First-principles data

ZnInF5·7H2O (No. 2) by r2SCAN+rVV10 => DOS effective mass md* of the conduction band 0.57 m_e, electron effective density of states (Nc) at 300 K 1.1e+19 cm^-3, energy distance from the lowest conduction band to the next 1.38 eV, effective hole mass 26 m_e, DOS effective mass m*_DOS (holes) 12 m_e, effective valence band density of states (300 K) 1e+21 cm^-3